At the r2SCAN+rVV10 level, a surface Hf atom (bonded to 5 O and F, and to C of the adsorbate; 3.4 Å below the adsorbate-free surface's top heavy atom) beside intact adsorbed Ru(EtCp)2 on amorphous HfO$_{2}$ with 6.7 F atoms/nm² (coverage = 0.84/nm2) (remark: one small patch, and a learned potential made the glass; the surface is metastable, as it has a lower form) shows a shortest bond length Hf-O of 1.95 Å, a longest bond length Hf-O of 2.51 Å, a bond length Hf-F of 2.09 Å and a bond length Hf-C (to the adsorbate) of 2.87 Å.